Sc6RuTe2 (space group P31m, #157), Se_{Te}, site fraction 1/6
functional: r2SCAN
lattice parameter along the a axis: 7.679 angstrom
unit cell dimension c: 3.844 angstrom
mean dopant–neighbour distance over the 9 closest atoms: 2.957 angstrom
atomic volume change ΔΩ/Ω_0: -1.286 %

Zr6S3Se8Cl, sheet, far pair
functional: PBEsol
lattice parameter along the a axis: 12.74 angstrom
b-axis length: 22.13 angstrom
out-of-plane distance between the outermost atoms: 3.312 angstrom
shortest Cl–Cl distance: 7.360 angstrom